{"compound": "Zn4In2As3I5", "space_group": "Cmm2", "method": "DFT-HSE06", "assured N_v*K* for holes (HSE06)": 1.8, "assured valence-band density of states effective mass at the HSE06 level [m_0]": 1.04, "electron Fermi-surface complexity factor calculated with the HSE06 hybrid functional": 1, "minimum eigenvalue of the electron effective mass tensor at the HSE06 level [m_0]": 0.18, "HSE06 electron effective mass along the heaviest direction [m_0]": 0.22, "smallest HSE06-calculated vertical energy difference between the electron band and the next band near the CB edge [eV]": 0.29}